We ran r²SCAN on cubic CaZn3Sn4O12 (Im-3) and found that its 11 component of the elastic stiffness tensor in Voigt notation is 341 GPa, its 12 component of the elastic stiffness tensor in Voigt notation is 122 GPa and its 44 component of the elastic stiffness tensor in Voigt notation is 73.0 GPa.
When tetragonal La4ZnIn3 (P4/mmm) is calculated with r²SCAN, the optical reflectivity R at 450 nm is 58 %, the optical reflectivity R at 550 nm is 64 %, the optical reflectivity R at 633 nm is 57 % and the optical reflectivity R at 650 nm is 57 %.
When monoclinic MgIrGa3 (P2_1/m) is calculated with r²SCAN, the ⟨q_Bader⟩(Mg) is 1.53 e, the ⟨q_Bader⟩(Ir) is -1.65 e and the ⟨q_Bader⟩(Ga) is 0.04 e.
We ran r²SCAN on monoclinic PdRuO4 (P2_1/c) and found that its formation energy is -0.85 eV per atom.
When CaMn4O6 (P21) is calculated with HSE06, the largest magnitude of the magnetisation integrated over one Mn-centred atomic sphere is 4.11 μB.
We ran HSE06 on triclinic Mn7Sb(PO4)12 (P1) and found that its calculated band gap is 0.29 eV.
We ran r²SCAN+rVV10 on monoclinic Tl4AlF7 (C2/m) and found that its main component V_zz of the EFG tensor at Al is 2.51 ×10²¹ V/m², its electric field gradient asymmetry η at the aluminum nucleus is 0.18, its absolute value of eQV_zz/h at the aluminum nucleus is 8.91 MHz and its highest nuclear quadrupole resonance frequency of aluminum is 2.66 MHz.
When TaPd8Zn2 (C2/m) is calculated with r²SCAN, the Ta-5d N(E_F) per eV per Ta atom is 1.17, the Pd-4d N(E_F) per eV per Pd atom is 0.33 and the Zn-3d N(E_F) per eV per Zn atom is 0.011.